First-principles data

According to HSE06, MnMoO4 [Cm] has a calculated energy gap of 2.58 eV.

According to G0W0 from r²SCAN, tetragonal AgHgCd [No. 107] has a G0W0 electron lifetime at 2 eV of 18.1 fs, an electron inelastic mean free path λ at 2 eV in the G0W0 approximation of 21.7 nm, an electron inelastic mean free path λ at 5 eV in the G0W0 approximation of 5.2 nm, an inelastic lifetime τ of 2 eV holes in the G0W0 approximation of 12.6 fs and a G0W0 hole inelastic mean free path at 2 eV of 16.3 nm.